A vacancy of Ga next to a vacancy of N in wurtzite GaN [P63mc] (charge +3, spin 3/2, about Cs symmetry, nucleus: Ga with 4 N at 1.93 to 1.94 Å, 1.94 Å from the atom with the most spin, mean of 2 alike, the lower in isotropic coupling's size of 2 such) was studied in HSE06 (remark: a state with opposed spins is lower; the ground state is unsure; the isotropic part lacks core polarization), where its gallium-69 hyperfine parameter along the principal axis of weakest coupling equals -30.7 MHz, its ⁶⁹Ga A-tensor eigenvalue of intermediate magnitude equals -33.9 MHz and its principal value of A(⁶⁹Ga) with the greatest magnitude equals -34.9 MHz.